DFT results

compound & case & theory & remark & EA (bulk band edge, mean of both faces) [eV] \\
\hline
a free-standing (100) film of 6 cation layers cut from monoclinic (P21/c) HfO2 & with 1 HF taken up on each face per 27 Å² cell & one-shot HSE06 on r²SCAN+rVV10 orbitals and geometries & not checked against measurements; sensitive to the arrangement of H; the k-mesh can miss a band edge & 3.29 \\